Task: estimate the r2SCAN+rVV10 result for a GeO4Sn(010) slab (Cmmm) (6.6 Å thick film).
Answer: electron affinity 6.43 eV

Task: estimate the DFT (LDA) result for a CdS2SeZn2(100) slab (I-4m2) (5.9 Å thick film).
Answer: electron affinity 4.08 eV

Q: What does rev-vdW-DF2 give for a C2SiSn(110) slab (I-42d) (10.1 Å thick film)?
A: The electron affinity is 4.90 eV.

Q: What does PBE+D3 give for a (0001)-oriented surface of lutetium oxide (Lu2O3) (P-3m1) (5.6 Å thick film)?
A: The electron affinity is 2.87 eV.
In the lab, Lu2O3 (Ia-3) shows an electron affinity of 2 eV.

Q: What does DFT-PBEsol give for a two-dimensional crystal of S2Te4W3?
A: The electron affinity is 3.59 eV.

Task: estimate the HSE06@PBE result for an AlBN2(010) slab (Pmn21) (20.2 Å thick film) (remark: doubtful: the step to a band edge, which was taken from another method's bands, may not hold here).
Answer: electron affinity 4.54 eV

Q: What does rev-vdW-DF2 give for an O6Sb2Zn(100) slab (P42/mnm) (4.7 Å thick film)?
A: The electron affinity is 6.54 eV.

Q: What does HSE06@PBE give for a two-dimensional crystal of Bi2SeTe2 (R-3m) (2 monolayers)?
A: The electron affinity is 4.45 eV.

Q: What does r2SCAN+D3(BJ)-ATM give for the (001) surface of orthorhombic LaScO3 (Pnma) (8.5 Å film)?
A: The electron affinity is 1.88 eV.

Task: estimate the DFT-r2SCAN result for a zincblende GdO(110) slab (7.6 Å thick film) (remark: not the ground state).
Answer: electron affinity 2.73 eV

Q: What does DFT (LDA) give for a (110)-oriented surface of lanthanum lutetium nitride (LaLuN2) (P4/mmm) (5.0 Å thick film)?
A: The electron affinity is 2.40 eV.

Q: What does HSE06+D3(BJ) give for a film with its surfaces parallel to the (10-11) planes of Te (thickness ~10 Å, S replacing the outermost Te atoms)?
A: The electron affinity is 5.08 eV.

Q: What does DFT-PBEsol give for a Mg2N4SiSn(100) slab (I-4) (4.7 Å thick film)?
A: The electron affinity is 3.56 eV.

Q: What does HSE06@PBE give for the (010) surface of TeO2 (P212121) (7.4 Å film)?
A: The electron affinity is 2.23 eV.

Q: What does DFT-PBEsol give for a two-dimensional crystal of hafnium sulfide (HfS3) (P21/m) (2 monolayers)?
A: The electron affinity is 4.95 eV.

Q: What does HSE06@PBE give for a two-dimensional crystal of gallium sulfide (GaS)?
A: The electron affinity is 3.47 eV.

Task: estimate the DFT (LDA) result for a two-dimensional crystal of Ge2Sb2Se5 (P-3m1) (2 monolayers).
Answer: electron affinity 4.99 eV

Q: What does DFT (LDA) give for a film with its surfaces parallel to the (110) planes of indium arsenide (InAs) (thickness ~11 Å, Sb replacing the outermost As atoms)?
A: The electron affinity is 4.28 eV.

Q: What does HSE06@PBE give for a two-dimensional crystal of 4H-I2Pb (P63mc) (3 monolayers)?
A: The electron affinity is 3.60 eV.

Task: estimate the DFT-HSE06 result for a SSeSn(110) slab (I41md) (5.3 Å thick film).
Answer: electron affinity 4.42 eV

Task: estimate the BLYP+D3 result for a sheet of InGaSSe (remark: doubtful).
Answer: electron affinity 4.18 eV

Task: estimate the HSE06@PBE result for a sheet of SnGeS2 (Pmc21) (3 layers) (remark: doubtful).
Answer: electron affinity 4.11 eV

Q: What does PBEsol+U give for a two-dimensional crystal of manganese bismuth telluride (MnBi2Te4)?
A: The electron affinity is 4.10 eV.

Task: estimate the DFT-PBEsol result for an orthorhombic F2Sn(001) slab (16.3 Å thick film).
Answer: electron affinity 2.33 eV

Q: What does PBE+D3 give for an Al6As5P(010) slab (Cm) (12.1 Å thick film)?
A: The electron affinity is 4.31 eV.

Q: What does DFT-PBE give for a (010)-oriented surface of hafnium titanium oxide (HfTiO4) (P21/m) (5.5 Å thick film)?
A: The electron affinity is 3.71 eV.

Q: What does HSE06@PBE give for a rocksalt PbTe(001) slab (Fm-3m) (12.9 Å thick film)?
A: The electron affinity is 3.32 eV.
As measured, PbTe (Fm-3m) has an electron affinity of 4.7 eV.

Q: What does DFT-PBE give for a GeO4Si(100) slab (Pmn21) (4.2 Å thick film)?
A: The electron affinity is 6.88 eV.

Task: estimate the DFT (LDA) result for a two-dimensional crystal of lead tin bromide (PbSnBr4) (C2/m) (1 ML).
Answer: electron affinity 4.62 eV

Task: estimate the HSE06@PBE result for a two-dimensional crystal of Cl6GeZn (C2) (1 ML).
Answer: electron affinity 4.66 eV

Task: estimate the DFT-PBE result for a two-dimensional crystal of S2Se4Zr3.
Answer: electron affinity 5.32 eV

Task: estimate the revPBE result for the (001) surface of NaBiO2 (C2/c) (7.2 Å film).
Answer: electron affinity 2.71 eV